Calculated properties

HfSeCl2 [No. 160]; MACE-MPA-0 (machine-learned potential); formation energy per atom -1.0 eV/atom
Hf3Ir5 [Pbam]; DFT (PBEsol); formation energy per atom -0.8 eV/atom
YSc2InC [No. 123]; LAK (remark: doubtful: it includes the strain energy of another functional's geometry); formation energy per atom -0.7 eV/atom
Hf5TaAlC3 [No. 156]; MACE-MPA-0 (machine-learned potential); formation energy per atom -0.5 eV/atom
MgGa2SnN4 [No. 25]; r²SCAN+SOC; formation energy per atom -0.3 eV/atom
MgBi2O6 [P42/mnm]; PBEsol+D3(BJ) (remark: doubtful: it includes the strain energy of another functional's geometry); formation energy per atom -1.3 eV/atom
Li4Zn3 [No. 139]; r2SCAN meta-GGA; formation energy per atom -0.1 eV/atom
Ga3NAs2 [No. 156]; PET-MAD-S 1.6 (machine-learned potential); formation energy per atom -0.2 eV/atom
In3BP4 [No. 44]; PET-MAD-S 1.6 (machine-learned potential); formation energy per atom 0.1 eV/atom
Pt5Cd [No. 65]; WC; formation energy per atom -0.1 eV/atom
Mg3Y2Lu2Co2 [No. 12], C2/m ordered phase, 75% dissimilar pairs; r²SCAN+rVV10 (remark: doubtful: it includes the strain energy of another functional's geometry); formation energy per atom -0.1 eV/atom
YTi2Co2 [I4/mmm]; DFT (PBEsol); formation energy per atom -0.3 eV/atom